formula & symmetry & functional & result \\
\hline
Zr$_2$CrSi$_2$ & C2/m & DFT (r2SCAN) & mean atoms-in-molecules (AIM) basin volume for Zr 15.4 Å3; mean atoms-in-molecules (AIM) basin volume for Cr 13.4 Å3; mean atoms-in-molecules (AIM) basin volume for Si 20.5 Å3 \\
Ca$_3$Cu$_2$Ge$_4$ & C2/m & DFT (r2SCAN) & density of states at the Fermi energy 0.36 per eV per atom \\